Calculated properties

Calculations on a (0 1 0) slab of NiMnO$_2$F$_2$ (P2/c) (top layer 2 F, then Ni) with r2SCAN+U yield an E$_{surf}$ of 0.79 J m-2.

Calculations on a (0 1 -2) slab of C$_{18}$H$_{10}$CuN$_4$O$_4$ (P-1) (top layer H (out of OH$_2$), then H, C, OH (out of OH$_2$) and NH) with r2SCAN+rVV10 yield an E$_{surf}$ of 0.26 J m-2.

Calculations on a (1 1 0) slab of La$_2$Ni$_2$Al (C2/c) (top layer half a layer of La, then Ni) with DFT (r2SCAN) yield an E$_{surf}$ of 0.96 J m-2.

Calculations on a (1 0 0) slab of Tm(OH)$_2$Cl (P2$_1$/m) (top layer O, then H) with r2SCAN+rVV10 yield an E$_{surf}$ of 0.54 J m-2.

Calculations on a (1 1 0) slab of P$_2$S$_7$ (P2$_1$/c) (top layer S (out of PS), then S, S, P (out of PS) and S) with r2SCAN+rVV10 yield an E$_{surf}$ of 0.15 J m-2.

With DFT (r2SCAN), we obtain for the (100) surface of LuAsO4 (I41/amd) (ending in O over LuAsO2) an E$_{surf}$ of 0.74 J m-2.

Calculations on a (1 0 0) slab of CaGeSiO$_5$ (C2/c) (top layer O, then O and CaGeSiO) with DFT (r2SCAN) yield an E$_{surf}$ of 0.67 J m-2.

Calculations on a (0 0 1) slab of IrSiTe (P2$_1$/c) (top layer Te, then Si) with DFT (r2SCAN) yield an E$_{surf}$ of 1.17 J m-2.

Calculations on a (0 1 1) slab of beta-BaP$_2$O$_6$ (top layer BaO, then PO$_2$) with DFT (r2SCAN) yield an E$_{surf}$ of 0.66 J m-2.

With r2SCAN+rVV10, we obtain for the (110) surface of vacancy-ordered double perovskite Rb2ZrCl6 (Fm-3m) (ending in half a plane of Cl over Rb2ZrCl2) an E$_{surf}$ of 0.19 J m-2.

With DFT (r2SCAN), we obtain for the (001) surface of Au4Ga3 (I4/mmm) (ending in Ga over Au) an E$_{surf}$ of 1.12 J m-2.

Calculations on the (100) surface of Sc2GeTe4 (C2/m) (ending in half a plane of Ge over Te) with r2SCAN+rVV10 yield an E$_{surf}$ of 0.24 J m-2.

Calculations on a (10-10) slab of 2H delafossite AgInO$_2$ (top layer AgO$_2$, then 2 In) with DFT (r2SCAN) yield an E$_{surf}$ of 0.83 J m-2.

With DFT (r2SCAN), we obtain for a (1 1 0) slab of cubic Laves phase ErAl$_2$ (top layer half a layer of Al, then ErAl) an E$_{surf}$ of 1.48 J m-2.

With DFT (r2SCAN), we obtain for the (101) surface of tetragonal Na3PS4 (P-421c) (ending in half a plane of Na over Na) an E$_{surf}$ of 0.29 J m-2.

Calculations on a (0 1 0) slab of CaPtGa$_2$ (Cmcm) (top layer Ca, then 2 Ga) with DFT (r2SCAN) yield an E$_{surf}$ of 0.90 J m-2.

Calculations on a (1 0 1) slab of ThCr2Si2-type PrNi$_2$As$_2$ (top layer As, then Ni) with DFT (r2SCAN) yield an E$_{surf}$ of 1.07 J m-2.

Calculations on the (130) surface of Ti3WIr2 (Cmmm) (ending in half a plane of Ti over WIr2) with DFT (r2SCAN) yield an E$_{surf}$ of 3.14 J m-2.

With r2SCAN+rVV10, we obtain for a (1 0 1) slab of BiAsSe (Pnma) (top layer Se, then Bi) an E$_{surf}$ of 0.44 J m-2.

With DFT (r2SCAN), we obtain for a (1 0 0) slab of ZnSe (Fm-3m) (top layer ZnSe, then ZnSe) an E$_{surf}$ of 0.26 J m-2. In experiments on ZnSe (F-43m), the surface energy is 0.6 J/m² ((110) face, fracture energy, fracture experiments).

With DFT (r2SCAN), we obtain for a (1 1 -3) slab of ordered Hf$_{0.875}$Zr$_{0.125}$O$_2$ (P-1) (top layer 4 O, then 4 O and 4 O) an E$_{surf}$ of 1.25 J m-2.

With r2SCAN+rVV10, we obtain for the (101) surface of La4AsSe3 (I4/mmm) (ending in half a plane of LaSe over LaSe and LaAs) an E$_{surf}$ of 1.04 J m-2.

Calculations on a (1 0 0) slab of Cd$_2$Mn$_3$O$_8$ (C2/m) (top layer Cd, then 4 O) with r2SCAN+U yield an E$_{surf}$ of 0.97 J m-2.

Calculations on a (1 0 0) slab of rutile VO$_2$ (top layer O, then V) with DFT (r2SCAN) yield an E$_{surf}$ of 0.66 J m-2.